[r2SCAN] Co3InGe2 (P6/mmm): reflectance (λ = 450 nm) = 44 %, reflectance (λ = 550 nm) = 50 %, reflectance (λ = 633 nm) = 51 %, reflectance (λ = 650 nm) = 52 %
[r2SCAN] tetragonal Zr-Nb-Pd compound ZrNbPd (P4/nmm): reflectance (λ = 450 nm) = 54 %, reflectance (λ = 550 nm) = 55 %, reflectance (λ = 633 nm) = 57 %, reflectance (λ = 650 nm) = 57 %
[r2SCAN] CsCl-type CoSc: reflectance (λ = 450 nm) = 48 %, reflectance (λ = 550 nm) = 49 %, reflectance (λ = 633 nm) = 49 %, reflectance (λ = 650 nm) = 50 %
[r2SCAN] tetragonal Sr-Pd-In compound SrPdIn5 (P4/mmm): reflectance (λ = 450 nm) = 71 %, reflectance (λ = 550 nm) = 72 %, reflectance (λ = 633 nm) = 75 %, reflectance (λ = 650 nm) = 75 %
[r²SCAN+rVV10] trigonal Mo2S2Se2Te2W (P3m1): reflectance (λ = 450 nm) = 42 %, reflectance (λ = 550 nm) = 40 %, reflectance (λ = 633 nm) = 39 %, reflectance (λ = 650 nm) = 40 %
[r²SCAN+rVV10] Ba2Sn2Bi (Cmmm): reflectance (λ = 450 nm) = 47 %, reflectance (λ = 550 nm) = 44 %, reflectance (λ = 633 nm) = 45 %, reflectance (λ = 650 nm) = 45 %
[r2SCAN] tetragonal W-Mo compound WMo2 (I4/mmm): reflectance (λ = 450 nm) = 59 %, reflectance (λ = 550 nm) = 57 %, reflectance (λ = 633 nm) = 58 %, reflectance (λ = 650 nm) = 58 %
[r2SCAN] hexagonal SnNb3O6 (tin niobium oxide) (P63/mcm): reflectance (λ = 450 nm) = 32 %, reflectance (λ = 550 nm) = 26 %, reflectance (λ = 633 nm) = 26 %, reflectance (λ = 650 nm) = 27 %
[r2SCAN] cubic Cu-Pt-Al compound Cu2PtAl (F-43m): reflectance (λ = 450 nm) = 49 %, reflectance (λ = 550 nm) = 60 %, reflectance (λ = 633 nm) = 73 %, reflectance (λ = 650 nm) = 80 %
[r2SCAN] Sc2MnSi2 (P4/mbm): reflectance (λ = 450 nm) = 44 %, reflectance (λ = 550 nm) = 45 %, reflectance (λ = 633 nm) = 43 %, reflectance (λ = 650 nm) = 43 %
[r2SCAN] La3Mg7In2 (R-3m): reflectance (λ = 450 nm) = 59 %, reflectance (λ = 550 nm) = 65 %, reflectance (λ = 633 nm) = 68 %, reflectance (λ = 650 nm) = 68 %
[r2SCAN] orthorhombic LiRuO2 (lithium ruthenium oxide) (Pnnm): reflectance (λ = 450 nm) = 40 %, reflectance (λ = 550 nm) = 45 %, reflectance (λ = 633 nm) = 50 %, reflectance (λ = 650 nm) = 50 %
[r2SCAN] orthorhombic V-W-Ir-Pt compound VWIrPt (Pmmm): reflectance (λ = 450 nm) = 59 %, reflectance (λ = 550 nm) = 61 %, reflectance (λ = 633 nm) = 60 %, reflectance (λ = 650 nm) = 60 %
[r2SCAN] SrNi4P2 (Cmmm): reflectance (λ = 450 nm) = 48 %, reflectance (λ = 550 nm) = 52 %, reflectance (λ = 633 nm) = 53 %, reflectance (λ = 650 nm) = 54 %
[r²SCAN+rVV10] Ba3Ni2Sb4 (C2/m): reflectance (λ = 450 nm) = 33 %, reflectance (λ = 550 nm) = 33 %, reflectance (λ = 633 nm) = 32 %, reflectance (λ = 650 nm) = 32 %
[r2SCAN] tetragonal Mg-Pt-Ga compound Mg2PtGa8 (P4/mmm): reflectance (λ = 450 nm) = 78 %, reflectance (λ = 550 nm) = 78 %, reflectance (λ = 633 nm) = 78 %, reflectance (λ = 650 nm) = 78 %
[r2SCAN] orthorhombic Sc-Ir-Al compound Sc2Ir3Al (Cmmm): reflectance (λ = 450 nm) = 42 %, reflectance (λ = 550 nm) = 50 %, reflectance (λ = 633 nm) = 55 %, reflectance (λ = 650 nm) = 56 %
[r2SCAN] cubic Ni3CoS4 (nickel cobalt sulfide) (P-43m): reflectance (λ = 450 nm) = 37 %, reflectance (λ = 550 nm) = 44 %, reflectance (λ = 633 nm) = 51 %, reflectance (λ = 650 nm) = 53 %
[r²SCAN+U] cubic Ba2ZnFeO6 (barium zinc iron oxide) (Fm-3m): reflectance (λ = 450 nm) = 21 %, reflectance (λ = 550 nm) = 26 %, reflectance (λ = 633 nm) = 30 %, reflectance (λ = 650 nm) = 33 %
[r2SCAN] tetragonal Sc-Rh-Pt compound Sc5Rh2Pt (I4/mcm): reflectance (λ = 450 nm) = 47 %, reflectance (λ = 550 nm) = 52 %, reflectance (λ = 633 nm) = 54 %, reflectance (λ = 650 nm) = 54 %
[r2SCAN] trigonal SrCaNi2As2 (strontium calcium nickel arsenide) (P-3m1): reflectance (λ = 450 nm) = 34 %, reflectance (λ = 550 nm) = 40 %, reflectance (λ = 633 nm) = 48 %, reflectance (λ = 650 nm) = 51 %
[r2SCAN] orthorhombic Zr-In-Bi compound Zr6InBi (Amm2): reflectance (λ = 450 nm) = 50 %, reflectance (λ = 550 nm) = 54 %, reflectance (λ = 633 nm) = 54 %, reflectance (λ = 650 nm) = 54 %
[r2SCAN] monoclinic Pd4Cu5As (palladium copper arsenide) (C2/m): reflectance (λ = 450 nm) = 53 %, reflectance (λ = 550 nm) = 59 %, reflectance (λ = 633 nm) = 64 %, reflectance (λ = 650 nm) = 64 %
[r2SCAN] tetragonal Nb-Ru-Al compound Nb3Ru4Al (P4/mmm): reflectance (λ = 450 nm) = 59 %, reflectance (λ = 550 nm) = 55 %, reflectance (λ = 633 nm) = 54 %, reflectance (λ = 650 nm) = 55 %